HSE06 predicts that cubic ReFr2I6 (Fm-3m, cubic) has a theoretical direct band gap of 2.11 eV.